Ti3Ir2CuGaAl2 [Amm2], neutral Ga-on-Al antisite, 27-atom cell, from the pure elements; SevenNet-0 (machine-learned potential); defect formation enthalpy ΔH_f: 0.29 eV
La5Ga2Sn [I4/mcm], neutral La-on-Ga antisite, 32-atom cell, from the pure elements; DFT-r2SCAN; defect formation enthalpy ΔH_f: 1.63 eV
BaZn2SiGeO7 [P21/m]; DFT-HSE06 (remark: doubtful: it includes the strain energy of another functional's geometry); mixing enthalpy with respect to Cmcm BaZn2Si2O7 and Cmcm BaZn2Ge2O7: 0.138 meV per atom
CsOsF6 [R-3m]; DFT-r2SCAN; largest local spin magnetic moment μ_spin: 2.286 μ_B
Sc2RuZn2 [I4/mmm], substitutional Mg on the Zn site (MgZn), 1 in 10; DFT-r2SCAN; DOS within ~0.4 eV of E_F: 0.349 states/eV per atom
Zn4SSeTe2 [R3m], substitutional Al on the Zn site (AlZn) (next to 3 S and 1 Te), 1 in 16; BLYP (remark: doubtful: it includes the strain energy of another functional's geometry); substitution energy E_sub: 0.23 eV
Sr2Pd6BSi [R-3m], substitutional La on the Sr site (LaSr), 1 in 8; DFT-r2SCAN; substitution energy E_sub: -0.64 eV
AgCr4MnSe8 [I-4m2]; WC; DOS within ~0.4 eV of E_F: 0.278 states/eV per atom; spin polarisation near the Fermi level: 85.96 %; largest local spin magnetic moment μ_spin: 4.372 μ_B